Compound; Case; Method; Remark; Result
a free-standing (110) film of 16 cation layers cut from polar orthorhombic (Pca21) HfO2; polar axis c, bare; r2SCAN+rVV10; not checked against measurements; "⟨d_bond⟩ in cation layer 1 from the surface (both faces averaged) 2.061 Å; ⟨d_bond⟩ in cation layer 2 from the surface (both faces averaged) 2.126 Å; ⟨d_bond⟩ in cation layer 3 from the surface (both faces averaged) 2.126 Å; ⟨d_bond⟩ in cation layer 4 from the surface (both faces averaged) 2.131 Å; ⟨d_bond⟩ in cation layer 5 from the surface (both faces averaged) 2.130 Å; ⟨d_bond⟩ in cation layer 6 from the surface (both faces averaged) 2.130 Å"
free-standing (011) slab of monoclinic (P21/c) ZrO₂ with 8 cation layers; 1 × (O → 2 F) per face per cell, cell area 38 Å²; r2SCAN+rVV10; not checked against measurements; "⟨d_bond⟩ in cation layer 1 from the surface (both faces averaged) 2.087 Å; ⟨d_bond⟩ in cation layer 2 from the surface (both faces averaged) 2.138 Å; ⟨d_bond⟩ in cation layer 3 from the surface (both faces averaged) 2.139 Å; ⟨d_bond⟩ in cation layer 4 from the surface (both faces averaged) 2.140 Å"
a free-standing (-101) film of 8 cation layers cut from monoclinic (P21/c) Hf0.5Zr0.5O2; Hf and Zr in alternate planes, with 5 H2O taken up on each face per 35 Å² cell; r2SCAN+rVV10; not checked against measurements; "⟨d_bond⟩ in cation layer 1 from the surface (both faces averaged) 2.141 Å; ⟨d_bond⟩ in cation layer 2 from the surface (both faces averaged) 2.138 Å; ⟨d_bond⟩ in cation layer 3 from the surface (both faces averaged) 2.135 Å; ⟨d_bond⟩ in cation layer 4 from the surface (both faces averaged) 2.134 Å"